According to DFT-r2SCAN, Mg3MnIr2 in Fd-3m, cubic has a shear modulus of 63.6 GPa, a Young's modulus of 159 GPa, a Poisson ratio of 0.25, a density of 8.37 g/cm³, a hydrostatic bulk modulus of 105 GPa and a universal anisotropy index of 0.01.
According to DFT-r2SCAN, Ba2Mg15Zn2 in R-3m, rhombohedral has a shear modulus of 21.2 GPa, a Young's modulus of 52.4 GPa, a Poisson ratio of 0.24, a density of 2.64 g/cm³, a hydrostatic bulk modulus of 33.2 GPa and a universal anisotropy index of 0.18.
According to r2SCAN+rVV10, BaAg6Bi2 in P4/mmm, tetragonal has a shear modulus of 16.3 GPa, a Young's modulus of 44.8 GPa, a Poisson ratio of 0.37, a density of 9.24 g/cm³, a hydrostatic bulk modulus of 58.1 GPa and a universal anisotropy index of 2.3.
According to DFT-r2SCAN, KAgF3 in Pnma, orthorhombic has a shear modulus of 15.4 GPa, a Young's modulus of 42.0 GPa, a Poisson ratio of 0.36, a density of 4.23 g/cm³, a hydrostatic bulk modulus of 49.9 GPa and a universal anisotropy index of 0.84.